First-principles data

HSE06+BSE gives SrMg2H6 (space group P4/mmm) a BSE refractive index at 589 nm of 2.070. G0W0+BSE predicts that As1 Mg2 N3 (space group Cmc2₁, #36) has a BSE refractive index at 589 nm of 2.160. HSE06+BSE predicts that AlN (space group F-43m) (at 1.5 GPa) has a BSE refractive index at 589 nm of 2.259. Measurements on AlN (phase not stated) at ambient pressure find a refractive index of 2.2 (single crystal, approximate, nearly constant over 400-600 nm). HSE06+BSE gives B3 MgTe (ε_[110] = +2.4%, uniaxial) a BSE refractive index at 589 nm of 2.767. HSE06+BSE gives Mg1 O2 Zn1 (space group Pmn2₁, #31) (ε_biax = +1.6% in the (001) plane, all other strains zero) a BSE refractive index at 589 nm of 1.950. HSE06+BSE predicts that LaHI2 (space group P63/mmc) has a BSE refractive index at 589 nm of 2.486. HSE06+BSE predicts that Ge2 Hf1 N4 (space group I4̄2d, #122) has a BSE refractive index at 589 nm of 2.620. HSE06+BSE gives chalcopyrite MgSiN₂ (ε_[110] = +1.5%, uniaxial) a BSE refractive index at 589 nm of 2.141.